Simulation summary

rhombohedral Rh$_2$Fe$_3$ [R-3m]
functional: DFT (r2SCAN)
total magnetic moment per atom: 2.25 μB/atom
lab value: Fe0.6Rh0.4 (alloy): saturation moment per atom = 2.26 μB (0 K)

orthorhombic ZnTlCl$_3$ [Pnma]
functional: DFT (r2SCAN)
total magnetic moment per atom: 0.00 μB/atom

hexagonal Hg$_2$La [P6/mmm]
functional: DFT (r2SCAN)
total magnetic moment per atom: 0.07 μB/atom

K2NaTlAs2 [Ibam]
functional: HSEsol
total magnetic moment per atom: 0.00 μB/atom

Be4AlPS4 [I-4]
functional: DFT (r2SCAN)
total magnetic moment per atom: 0.00 μB/atom

monoclinic In$_2$ZnBr$_4$ [P2$_1$]
functional: DFT (PBE)
total magnetic moment per atom: 0.00 μB/atom

cubic barium sulfide (BaS) [Pm-3m]
functional: r²SCAN+rVV10
total magnetic moment per atom: 0.00 μB/atom

TmK3O3 [C2/m, No. 12]
functional: DFT (r2SCAN)
remark: 4f moments left out
total magnetic moment per atom: 0.00 μB/atom

triclinic La$_2$O$_3$HF [P1]
functional: r²SCAN+rVV10
total magnetic moment per atom: 0.00 μB/atom

NbVO3(OH) [Cc]
functional: r²SCAN+rVV10
total magnetic moment per atom: 0.43 μB/atom

rhombohedral NbNaS$_3$ [R-3]
functional: r²SCAN+rVV10
total magnetic moment per atom: 0.00 μB/atom

tetragonal Bi$_4$Sm [P4/nbm]
functional: r²SCAN+rVV10
remark: 4f moments left out
total magnetic moment per atom: 0.00 μB/atom